DFT results

We ran rev-vdW-DF2 on W(NtBu)2(NMe2)2 adsorbed on bare Ru(0001) (coverage 0.63 per nm², reacted: split into WC10H24N3 (on Ru) and C2H6N (on Ru), 1 W-N bond opened) (remark: the same calculation in r2SCAN+rVV10 missed its lab check; other products may be lower) and found that its adsorption energy of the reacted state relative to the gas-phase molecule (negative if exothermic) is -3.38 eV.
We ran ωB97M-V//r2SCAN+rVV10 on In(NMe2)3 adsorbed on α-cristobalite SiO2(101) with 4.9 single silanols per nm² (coverage 0.61 per nm², reacted: InC6H20N3 (with H2 from the surface, on O)) (remark: the same calculation in r2SCAN+rVV10 missed its lab check; counts from the monomer, though the vapour can be largely dimers) and found that its adsorption energy of the reacted state relative to the gas-phase molecule (negative if exothermic) is -3.80 eV.
We ran RPBE-D3//r2SCAN+rVV10 on O2 on amorphous Si2N2O with 1.7 NH2/nm², 3.4 OH/nm² and 3.4 NH/nm² (coverage 0.85 per nm², reacted: split into O (on N) and O (on Si), 1 O-O bond opened) (remark: not checked against measurements; one small patch, and a learned potential made the glass; the surface is metastable, as it has a lower form; other products may be lower) and found that its adsorption energy of the reacted state relative to the gas-phase molecule (negative if exothermic) is -0.08 eV.
We ran ωB97M-V//r2SCAN+rVV10 on hexafluoroacetylacetone (enol) adsorbed on hydroxylated monoclinic HfO2(-111), with 2.3 terminal OH and 2.3 bridging OH per nm² (coverage 0.76 per nm², reacted: split into C5HO2F6 (on Hf) and H (on O), 1 O-H bond opened) (remark: not checked against measurements; other products may be lower) and found that its adsorption energy of the reacted state relative to the gas-phase molecule (negative if exothermic) is -2.27 eV.
When B2H6 adsorbed on the hydroxylated monoclinic ZrO2 (-111) surface (4.5 bridging OH/nm²) (coverage 0.75 per nm², reacted: 1 of its B on 1 O, 1 of its H on 1 Zr, 1 of its B on 1 Zr, rearranged, and in the adsorbate 1 B-H bond opened, and in the surface 1 Zr-O bond opened and 1 Zr-O bond formed) is calculated with rev-vdW-DF2//r2SCAN+rVV10 (remark: not checked against measurements; other products may be lower), the adsorption energy of the reacted state relative to the gas-phase molecule (negative if exothermic) is -1.02 eV.
We ran r2SCAN+rVV10 on HF on hydroxylated wurtzite-phase ZnO(0001) carrying 5.6 μ-OH groups per nm² (coverage 0.92 per nm², reacted: split into F (on Zn) and H (on O), 1 F-H bond opened) (remark: not checked against measurements; the slab has an unscreened polarization field; other products may be lower) and found that its adsorption energy of the reacted state relative to the gas-phase molecule (negative if exothermic) is -1.71 eV.
We ran RPBE on Br2 adsorbed on bare Co(0001) (coverage 1.19 per nm², reacted: split into 2 × Br (on Co), 1 Br-Br bond opened) (remark: the same calculation in r2SCAN+rVV10 missed its lab check) and found that its adsorption energy of the reacted state relative to the gas-phase molecule (negative if exothermic) is -3.55 eV.
When SiH2(NHtBu)2 adsorbed on bare C54-TiSi2(001) (coverage 0.64 per nm², reacted: split into SiC8H21N2 (on Si and Ti) and H (on Si), 1 Si-H bond opened) is calculated with rev-vdW-DF2 (remark: not checked against measurements; the thin slab distorts; the surface is metastable, as it has a lower form; other products may be lower), the adsorption energy of the reacted state relative to the gas-phase molecule (negative if exothermic) is -2.05 eV.